TiNbCo4Al2 in P-4m2 by r2SCAN => density of states within about 0.4 eV of the Fermi energy 0.774 states/eV per atom
AlY₆Sb₂(101̄0) slab in P6̄2m, film thickness 14.1 Å by HSE06 => workfunction 3.02 eV
MgHgSe2 in Cm, (010) surface, 8.6 Å film by HSE06 => calculated minimum direct energy gap 2.311 eV
ZrRuRhGa in F-43m, (110) surface, 11.0 Å film by r2SCAN => surface energy γ 2.14 J/m2
Ga₂Pd₃Mn in P4/mmm by PET-OMat-S (machine-learned potential) => E_f -0.47 eV atom⁻¹
TaMo₂TiSe₈ in Pmm2, bismuth substitutional on molybdenum (site 2 of 2), on 1 of 8 sublattice sites by r²SCAN+rVV10 => density of states within about 0.4 eV of the Fermi energy 0.448 states/eV per atom
ZnBa₃O₄ in R3̄c, neutral native zinc interstitial, periodic cell with 32 atoms by HSE06 => calculated maximum bandgap in the neighbourhood of the Fermi energy 2.642 eV, calculated highest occupied to lowest unoccupied eigenvalue gap 2.642 eV
InRh₂Nb₂Sb(110) slab in I4̄2d, film thickness 6.5 Å by r2SCAN => workfunction 4.20 eV
Pt₂FeTa in P4/mmm by r2SCAN => density of states within about 0.4 eV of the Fermi energy 0.641 states/eV per atom, spin polarisation near the Fermi level -0.06 %, largest atomic spin magnetic moment 2.268 μ_B
NpSe₃ in P2₁/m, 2D form, 2 ML by HSE06+D3(BJ) (remark: doubtful) => CBM depth below vacuum 4.95 eV
AlHf₂(100) slab in I4/mcm, film thickness 6.8 Å by HSE06 => calculated energy band gap 0.00 eV
HgTeCl in P1̄, 2D form, 4 ML by rVV10 => cleaving energy 0.46 J/m2
BiAuCa in Cmc2₁, magnesium substitutional on gold, on 1 of 8 sublattice sites by HSE06 => substitution energy E_sub 0.77 eV
AlRuZr(100) slab in Cmcm, film thickness 6.1 Å by HSE06 => calculated energy band gap 0.00 eV
IrTi₃O(110) slab in Cmcm, film thickness 11.4 Å by r2SCAN => average nearest-neighbour interatomic distance 2.164 Å, distance between the top and bottom atomic planes of the slab 10.51 Å, min. internuclear distance 1.977 Å
Cd₄MgSe₂Te₃(112̄0) slab in R3m, film thickness 4.5 Å by r2SCAN => CBM depth below vacuum 3.40 eV